1. SrIr2SnSb (P4/nmm), (100) surface, 4.4 Å film: r2SCAN meta-GGA work function φ 3.70 eV
2. Sn2Se3 (R-3m), sheet, 3 layers: HISS work function φ 5.19 eV
3. W3Cr(1 1 0) (Fm-3m), d_slab = 6.5 Å: DFT (PBEsol) work function φ 4.94 eV
4. HfPd2Au (P4/mmm), (110) surface, 12.1 Å film: HSE06 hybrid DFT work function φ 4.56 eV